B3PW91 run on HfZrBr8 (space group P2) (remark: doubtful: it includes the strain energy of another functional's geometry) finished: energy of mixing ΔE_mix (reference states: ZrBr4 and HfBr4, both in space group P2/c) = -0.135 meV atom⁻¹